BaCaSe2 in P4/nmm by r2SCAN+rVV10 => electron density of states mass 0.68 m_e, effective density of conduction states at 300 K 1.4e+19 per cm³, distance to the next conduction band 0.46 eV, hole mass 0.89 m_e, hole density of states mass 1.7 m_e, effective density of valence states at 300 K 5.5e+19 per cm³